DFT results

r2SCAN meta-GGA run on O vacancy near the interface of orthorhombic Hf0.5Zr0.5O2(100) on amorphous SiO2, 1.8 Å from interface 2 on the o-Hf0.5Zr0.5O2 side, site with 1 Hf and 2 Zr neighbours (remark: one site in one model; not converged with the cell's size; the same calculation in HSE06 missed its lab check) finished: CTL (+2/+1) relative to the o-Hf0.5Zr0.5O2 VBM = 3.05 eV